DFT results

Task: estimate the DFT-r2SCAN result for gold [Fm-3m] ([111] tensile deformation with full transverse and shear relaxation) (remark: past the first instability in r2SCAN).
Answer: separation of the neighboring gold atoms pulled apart most under tensile loading to 5% strain 2.998 Å